Calculated properties

- α-cristobalite SiO2(101) with 4.9 single silanols per nm², band of the bend of OH bonded to Si (mixed with the Si-O stretch of OH bonded to Si; motion of the slab's own bonds; the 3rd highest in wavenumber of 3 such; 2 modes per cell) at the reacting site before the step Hf-O-H* + HfCl4 → Hf-O-HfCl3* + HCl (earlier: HfCl4 binds at O-H and loses Cl as HCl, then H2O replaces the grafted group's Cl with OH, releasing HCl (three times)), 1.6 nm² cell: rev-vdW-DF2 (remark: such values missed their lab check in r2SCAN+rVV10) ω$_{harm}$ (intensity-weighted mean) 867 cm^-1
- Ge(110) covered with hydrogen except at the reacting site, band of the bend of GeH bonded to three Ge (4 modes per cell) beside the reacting site before the step BH3(g) → BH2* + H* (at two bonded surface atoms (bare Ge and bare Ge)), 1.4 nm² cell: r2SCAN+rVV10 ω$_{harm}$ (intensity-weighted mean) 578 cm^-1, harmonic frequency with H replaced by D 413 cm^-1
- NH$_{2}$/NH-terminated β-Si$_{3}$N$_{4}$(0001) (6.0 NH$_{2}$ nm⁻², 6.0 NH nm⁻²), band of the N-H stretch of weakly hydrogen-bonded NH bonded to two Si (3 modes per cell) at the reacting site before the step N-H* + HfCl4 → N-HfCl3* + HCl, 1.5 nm² cell: r2SCAN+rVV10 (remark: such values missed their lab check in r2SCAN+rVV10) ω$_{harm}$ (intensity-weighted mean) 3394 cm^-1, harmonic frequency with H replaced by D 2479 cm^-1
- hydroxylated (001)-oriented monoclinic HfO$_{2}$ surface with 7.6 × 10¹⁴ bridging OH/cm², band of the O-H stretch of hydrogen-bonded OH bonded to two Hf (the lower in wavenumber of 2 such; one mode per cell) at the reacting site after the step O-H* + MoO2Cl2 → O-MoO2Cl* + HCl, 1.1 nm² cell: PBEsol (remark: such values missed their lab check in r2SCAN+rVV10; the product may have lower forms) ω$_{harm}$ 2601 cm^-1
- bare (0001)-oriented Ru, band of the bend of SiH bonded to three Ru (mixed with the wag of H bonded to Ru and Si; antisymmetric stretch of H bonded to Ru and Si; the 3rd highest in wavenumber of 3 such; one mode per cell) at the reacting site before the step Cl* + SiH3* → SiH3Cl (earlier: SiH3Cl dissociates at its bond to Cl), 1.0 nm² cell: r2SCAN+rVV10 (remark: such values missed their lab check in r2SCAN+rVV10) ω$_{harm}$ 513 cm^-1, harmonic frequency with H replaced by D 380 cm^-1
- bare Mo(110), band of the bend of SiH bonded to three Mo (the lower in wavenumber of 2 such; one mode per cell) at the reacting site before the step SiH3* → SiH2* + H* (earlier: SiH4 dissociates at its bond to H), 1.1 nm² cell: r2SCAN+rVV10 (remark: such values missed their lab check in r2SCAN+rVV10) ω$_{harm}$ 505 cm^-1, harmonic frequency with H replaced by D 380 cm^-1
- 4H-SiC in P63mc, As on Si's site next to P on Si's site, 4H polytype, charge 0, Cs symmetry, local vibrational mode: the 2nd highest of 2, mostly of atoms other than the defect's P, in a phonon gap: r2SCAN (remark: its lab check passed, but had no case like this; the structure may be metastable in r2SCAN) harmonic vibrational wavenumber 650 cm^-1
- zinc blende GaAs, boron replacing gallium neighboring magnesium replacing gallium, charge -1, Cs symmetry, local vibrational mode: the 4th highest of 6: r2SCAN harmonic vibrational wavenumber 331 cm^-1, harmonic wavenumber ν̃ of the ²⁶Mg-labelled defect (²⁶Mg replacing ²⁴Mg) 321 cm^-1
- amorphous InGaZnO$_{4}$ with a surface OH density of 6.9 nm⁻², band of the wag of SiH2 bonded to two O (mixed with the antisymmetric Si-O stretch of O bonded to Ga and Si; one mode per cell) at the reacting site after the step O-H* + O-SiH2(NEt2)* → (O)2SiH2* + HNEt2 (earlier: SiH2(NEt2)2 binds at O-H and loses NEt2 as HNEt2), 1.2 nm² cell: rev-vdW-DF2 (remark: such values missed their lab check in r2SCAN+rVV10; one small patch, and a learned potential made the glass; the product may have lower forms) ω$_{harm}$ 899 cm^-1
- iridium(111) carrying a quarter monolayer of oxygen in fcc hollows, (2×2), band of the wag of CH2 bonded to C and Ir (one mode per cell) at the reacting site after the step Ru(EtCp)2 → C14H17Ru* + H* (Ru(EtCp)2 dissociates at a C-H bond of an ethyl's CH3), 1.0 nm² cell: r2SCAN+rVV10 (remark: such values missed their lab check in r2SCAN+rVV10; the product may have lower forms) ω$_{harm}$ 1131 cm^-1
- 2H-WSe$_{2}$, molybdenum replacing tungsten neighboring a hydrogen interstitial, 2H polytype, at the measured lattice, charge +1, Cs symmetry, local vibrational mode: the highest of 3 found about its light atoms: r2SCAN harmonic vibrational wavenumber 1353 cm^-1, harmonic frequency with the defect's H replaced by D 958 cm^-1
- Si(110) covered with hydrogen except at the reacting site, band of the antisymmetric Ge-H stretch of GeH3 bonded to Si (one mode per cell) at the reacting site after the step Ge2H6(g) → GeH3* + GeH3* (at two bonded surface atoms (bare Si and bare Ge)), 1.3 nm² cell: rev-vdW-DF2 (remark: the product may have lower forms) ω$_{harm}$ 2049 cm^-1
- wurtzite GaN in P63mc, B on Ga's site next to B on Ga's site, charge +1, C1 symmetry, local vibrational mode: the 10th highest of 13 found about its light atoms, in a phonon gap: r2SCAN (remark: its lab check passed, but had no case like this; further local modes may be missing) harmonic vibrational wavenumber 421 cm^-1, harmonic vibrational wavenumber after ¹¹B → ¹⁰B substitution at both B sites of the defect 425 cm^-1
- CuAu-I ordered InGaAs$_{2}$, arsenic vacancy neighboring a hydrogen interstitial, In and Ga in alternate (001) planes (the real alloy is mostly random), charge +2, C2v symmetry, local vibrational mode: the 3rd highest of 3, a bend or wag of H across its bonds to In and In: RPBE at r2SCAN's lattice (remark: the structure may be metastable in r2SCAN) vibrational wavenumber in the harmonic approximation using a cell with 64 sites and a single k point 515 cm^-1
- hexagonal La2O3 in P-3m1, Al on La's site next to interstitial H, charge +1, C1 but nearly Cs symmetry, local vibrational mode: the 5th highest of 7, mainly a stretch of O-Al: r2SCAN (remark: its lab check passed, but had no case like this) harmonic vibrational wavenumber 668 cm^-1, harmonic vibrational frequency with ¹⁸O substituted for ¹⁶O at an O site 1.80 Å from the defect Al atom 652 cm^-1
- hydroxylated α-Al$_{2}$O$_{3}$(0001) surface with 15.3 bridging OH groups per nm², band of the antisymmetric Si-O stretch of O bonded to C and Si (one mode per cell) at the reacting site after the step O-H* + SiPh(OMe)3 → O-SiPh(OMe)2* + MeOH, 1.4 nm² cell: r2SCAN+rVV10 (remark: such values missed their lab check in r2SCAN+rVV10; the product may have lower forms) ω$_{harm}$ 784 cm^-1